DFT results

DFT (r2SCAN) gives Y2CuGa (#123) a unit-cell edge length a of 3.490 Å and a c-axis lattice parameter of 7.179 Å.